Calculated properties

transition-state theory on r2SCAN+rVV10 run on amorphous SiO2 with 4.1 OH/nm², Mo(CO)6 adsorbed on a full inhibitor layer of HCOOH (bound by HCOOH + OH* → CHO2* + H2O; 4.1 per nm²), less one molecule per cell,, 1.45 nm² supercell (remark: not checked against measurements; one patch of a glass that a learned potential made; the slab has a lower form; with estimated vibrations) finished: Arrhenius Ea for molecular desorption at 250 °C = 0.77 eV, log10 of the pre-exponential factor for molecular desorption in s⁻¹ at 250 °C = 16.4, log10 k_des (k_des in s⁻¹) for desorption of the intact molecule at 150 °C = 7.2, log10 k_des (k_des in s⁻¹) for desorption of the intact molecule at 250 °C = 9.0, log10 k_des (k_des in s⁻¹) for desorption of the intact molecule at 350 °C = 10.2